Calculated properties

When gaseous P(O)H (name: hydridooxophosphorus) is calculated with binary-encounter-Bethe (BEB) theory on G0W0 levels//ωB97X-D3(BJ) (remark: not checked against measurements), the ionization rate constant Kiz for Maxwellian electrons at Te = 2 eV is 1e-16 m³/s, the ionization rate constant Kiz for Maxwellian electrons at Te = 3 eV is 9e-16 m³/s, the ionization rate constant Kiz for Maxwellian electrons at Te = 5 eV is 6.3e-15 m³/s and the ionization rate constant Kiz for Maxwellian electrons at Te = 10 eV is 3.4e-14 m³/s.
When a near-interface V_Si at SiO₂/relaxed Si₀.₅Ge₀.₅(001) (8.9 Å into the Si0.5Ge0.5 from interface 2, at a site bonded to 2 Ge + 2 Si) is calculated with HSE06 (remark: one site in one model; this method missed its lab check), the Fermi-contact term A_iso for Si-29, atom of highest spin density, q = +1 is -310.6 MHz.
When a surface As atom (bonded to 3 Ga, and to Ti of the adsorbate; 0.2 Å below the adsorbate-free surface's top heavy atom) beside intact adsorbed Ti(NMe2)4 on pristine GaAs(110) (coverage 0.74 per nm²) is calculated with HSE06 ΔSCF on r2SCAN+rVV10 geometries (remark: its lab check passed, but had no case like this; its calibration, in a metal, may not carry over), the As 3d5/2 binding energy (referenced to the vacuum level of the adsorbate-free surface, calibrated to one measured line) is 45.26 eV.
When Zn2SnO4 (P4122) with Ga on 12.5% of the Zn sites (3.1×10²¹ cm⁻³) (periodic array of neutral dopants, site beside 6 O, at the undoped r2SCAN lattice, site symmetry 2, no spin-orbit coupling) is calculated with TASK on r2SCAN geometries (remark: the same calculation in HSE06 missed its lab check; another form is close in energy, and other methods may prefer it), the optical effective mass along the c axis (undoped host, rigid bands, same electron concentration) is 0.599 mₑ and the optical mass tensor component normal to c for undoped host bands rigidly filled to the same electron density is 0.630 mₑ.
When the band of the rock of CH3 bonded to N (mixed with the antisymmetric deformation of CH3 bonded to N; the highest in wavenumber of 3 such; 3 modes per cell) at the reacting site after the step B-O-H* + Hf(NMe2)4 → B-O-Hf(NMe2)3* + HNMe2 (earlier: BCl3 binds at O-H and loses Cl as HCl, then H2O replaces the grafted group's Cl with OH, releasing HCl (twice)) on α-cristobalite SiO2(101) with 4.9 single silanols per nm² (1.6 nm² cell) is calculated with r2SCAN+rVV10 (remark: such values missed their lab check in r2SCAN+rVV10; the product may have lower forms), the harmonic wavenumber of the lowest mode in the band is 1273 1/cm and the maximum harmonic wavenumber among the band's modes is 1279 1/cm.
When gaseous POBr (name: bromooxophosphorus) is calculated with binary-encounter-Bethe (BEB) theory on G0W0 levels//ωB97X-D3(BJ) (remark: not checked against measurements), the total ionisation cross section σ_ion for 12 eV electrons is 0.241 Å², the total ionisation cross section σ_ion for 15 eV electrons is 1.31 Å², the total ionisation cross section σ_ion for 20 eV electrons is 3.36 Å², the total ionisation cross section σ_ion for 30 eV electrons is 6.10 Å², the total ionisation cross section σ_ion for 50 eV electrons is 8.25 Å² and the total ionisation cross section σ_ion for 70 eV electrons is 8.64 Å².
When the Ca-Al pair (Ca_{Ga}–Al_{Ga}) in GaN (charge +1, spin 1, about C1 symmetry, nucleus: Ca with 4 N at 2.19 to 2.27 Å, part of the defect, 2.27 Å from the atom with the most spin) is calculated with r2SCAN on HSE06 geometries (remark: the sign means little, as η is near 1), the CQ(⁴³Ca) is -2.65 MHz.
When substitutional W on the Ga site in ordered Ga₀.₂₅Al₀.₇₅P (#215) (an ordered alloy) is calculated with DD-RSH-CAM (remark: spin-orbit coupling matters here, and is left out; less sure for a partly filled d or f shell), the (+/0) level relative to the valence band maximum is 1.61 eV, the (+/0) level's depth below the conduction band minimum is 0.85 eV, the (0/−) level relative to the valence band maximum is 2.15 eV and the (0/−) level's depth below the conduction band minimum is 0.32 eV.